Simulation summary

Q: What does r²SCAN+SOC give for Pb substituting for Ge in SrMgIrGe2 [I-4m2] (substitution level 1/10) (remark: doubtful: it includes the strain energy of another functional's geometry)?
A: The energy of substitution is 0.83 eV.

Q: What does PBEsol+D3 give for Ga substituting for Cd in Mg3CdS4 [P-43m] (1 in 8) (remark: doubtful: it includes the strain energy of another functional's geometry)?
A: The energy of substitution is 0.99 eV.

Task: estimate the PET-MAD-S 1.6 (machine-learned potential) result for vanadium substituting for Nb (site 2 of 4) in Nb4MoCN4 [P3m1] (substitution level 1/16).
Answer: energy of substitution 0.33 eV

Task: estimate the HSE06 result for Au substituting for Fe in L12-ordered Fe3Pt (substitution level 1/24) (remark: doubtful: the cells may differ in a second way, such as a distortion that only some of them made, so their differences needn't come from the stated change).
Answer: energy of substitution -1.10 eV

Q: What does PET-MAD-S 1.6 (machine-learned potential) give for Zr substituting for Hf in HfNb3WC5 [R3m] (substitution level 1/4) (remark: doubtful: the cells may differ in a second way, such as a distortion that only some of them made, so their differences needn't come from the stated change)?
A: The energy of substitution is 0.09 eV.

Task: estimate the WC result for Sb substituting for S in FeSeS [P21/c] (substitution level 1/8) (remark: doubtful: it includes the strain energy of another functional's geometry).
Answer: energy of substitution 1.89 eV

Q: What does HSE06 give for Zr substituting for Ti in Ti3Se4 [P63/m] (substitution level 1/12) (remark: doubtful: it includes the strain energy of another functional's geometry)?
A: The energy of substitution is -0.35 eV.

Task: estimate the r²SCAN+SOC result for P substituting for N in Hf3GaN2 [P63/mmc] (substitution level 1/16) (remark: doubtful: it includes the strain energy of another functional's geometry).
Answer: energy of substitution 2.97 eV

Task: estimate the PET-OMat-S (machine-learned potential) result for Co substituting for Pd in Y2Pd6B [Fm-3m] (substitution level 1/24).
Answer: energy of substitution 0.95 eV

Task: estimate the r²SCAN result for Cu substituting for Rh in FeRh2In [Fm-3m] (substitution level 1/16).
Answer: energy of substitution 1.05 eV

Q: What does vdW-DF3-opt2 give for Si substituting for Ga in La2GaAl5 [Amm2] (substitution level 1/4) (remark: doubtful)?
A: The energy of substitution is 0.01 eV.

Task: estimate the PET-OMat-S (machine-learned potential) result for Nb substituting for Sn in L12 Ni3Sn (substitution level 1/8).
Answer: energy of substitution -0.42 eV